{"formula": "cubic GaAs", "case": "substitutional Cl impurity at the As site, charge +2, atom: Ga with 3 As at 2.41 Å and 1 Cl at 2.77 Å, 2.8 Å from the defect", "xc": "HSE06 ΔSCF on r2SCAN geometries", "remark": "such values missed their lab check, which had only other elements; one k-point can split like atoms by about 0.3 eV", "ΔE_B(Ga 2p) relative to the perfect crystal [eV]": 1.06}
{"formula": "isolated system of one neutral iron atom and one neutral niobium atom", "case": "stationary Fe atom bombarded by Nb at the stated lab energy, classical treatment, repulsive wall only, lowest state found", "xc": "scalar-relativistic r2SCAN", "remark": "not checked against measurements", "S_n at 266 eV [eV Å²]": 437, "S_n at 799 eV [eV Å²]": 865, "S_n at 2664 eV [eV Å²]": 1680, "S_n at 7991 eV [eV Å²]": 2650}
{"formula": "otherwise bare GaP(001)-(2×4) with surface heterodimers", "case": "reaction PH3(g) + CH3* → PH2* + CH4(g) (exchange with a surface group; the molecule's H atom bonds to the surface group's C atom, and the rest of the molecule stays on the surface) at a surface Ga atom, H on an adjacent P, 2.36 nm² surface cell", "xc": "rev-vdW-DF2//r2SCAN+rVV10", "remark": "not checked against measurements", "pre-reaction adsorption energy, negative when bound [eV]": -0.55, "energy of reaction between isolated reactants and isolated products [eV]": -0.78, "energy change from separated reactants to products still adsorbed on the surface [eV]": -0.87, "desorption energy of the gaseous product [eV]": 0.09}
{"formula": "gas-phase dissociation SiH(NHtBu)2 → Si(NHtBu)2 + H", "xc": "B2GP-PLYP-D3(BJ)//ωB97X-D3(BJ)", "remark": "not checked against measurements", "bond dissociation energy at 0 K [eV]": 1.69}
{"formula": "SiF4* on Si-precovered Mo(110), 14.3 Si nm⁻²", "case": "slab area 1.12 × 10⁻¹⁴ cm² per cell", "xc": "optB88-vdW//rev-vdW-DF2", "remark": "the same calculation in rev-vdW-DF2 missed its lab check on clean surfaces", "adsorption energy E_ads (negative = bound) [eV]": -0.29, "E_ads − E_ads(clean surface), positive if weaker [eV]": 0.00}
{"formula": "wurtzite ZnO", "sg": "P63mc", "case": "C on O's site, charge 0, spin 1, about C1 symmetry, nucleus: Zn with 3 O at 1.96 to 1.98 Å and 1 C at 2.05 Å, 2.05 Å from the atom with the most spin", "xc": "HSE06 hybrid DFT", "remark": "the isotropic part lacks core polarization", "isotropic part of the zinc-67 hyperfine coupling [MHz]": 24.4, "⁶⁷Zn anisotropic hyperfine constant b (A∥ = a + 2b) [MHz]": 5.25}
{"formula": "Zr-alloyed anatase TiO2 with 1 Zr on the Ti sublattice per 16 formula units", "case": "vanishing stress tensor", "xc": "DFT (PBEsol)", "remark": "the same calculation in r2SCAN+rVV10 missed its lab check; these methods wrongly put other TiO2 phases below rutile", "total-energy difference (this phase minus rutile) [meV per formula unit]": -63.4}
{"formula": "amorphous 1:2:1 indium-gallium-zinc oxide", "case": "In atom (neighbours O at 2.10, 2.10, 2.15, 2.29 and 2.52 Å; nearest metal Ga at 2.90 Å; 4.45 Å from the defect) at an O vacancy holding one H (charge 0; as H on metal; the missing O was bonded to 1 In, 1 Ga and 1 Zn; nearest metals In at 2.0 Å, Zn at 2.1 Å, Ga at 2.5 Å, Ga at 3.2 Å and Zn at 3.5 Å)", "xc": "LAK on r2SCAN geometries", "remark": "a learned potential made the glass; this form is never the stable one in HSE06", "spin-up minus spin-down s-electron count in the atomic PAW sphere [electrons]": 0.043, "p-orbital spin population in the atom's PAW sphere [electrons]": 0.050, "atomic d spin population ρ_d within the PAW radius [electrons]": 0.012}
{"formula": "cubic perovskite TiSrO3", "case": "substitutional Fe impurity at the Ti site", "xc": "HSE06 hybrid DFT", "remark": "less sure for a partly filled d or f shell; the carriers may be the host's own; a charge may not be stable; the host's gap is unsure; this method missed its lab check", "double donor level (+2/+1) above E_v [eV]": 0.34, "double donor level (+2/+1) below E_c [eV]": 2.99}
{"formula": "gas-phase reaction Pt(CH2CHCH2)2 → Pt(CH2CHCH2) + CH2CHCH2", "xc": "a collision-limit estimate on PBE0-D3(BJ) with Lindemann falloff", "remark": "not checked against measurements", "log₁₀ k_ub (s⁻¹), upper bound at T = 300 °C and p(N2) = 100 Pa": -14.3}
{"formula": "hexagonal Hf", "sg": "P63/mmc", "case": "Al dissolved", "xc": "RPBE on r2SCAN geometries", "remark": "the same calculation in r2SCAN missed its lab check on differences between solutes", "equilibrium activation energy for diffusion by the vacancy mechanism, relative to its most stable site [eV]": 3.24}
{"formula": "H-adsorbed diamond(100) (θ = 2.0 H/nm², clean starting surface: 2×1, symmetric dimers)", "case": "reaction H(g) → H(surface), periodic surface cell, 1.01 nm² in area", "xc": "r2SCAN+rVV10", "remark": "this method missed its lab check on metals; r2SCAN+rVV10's magnetism here may be an artefact", "mean ΔE_rxn from zero up to this coverage [eV]": -4.42}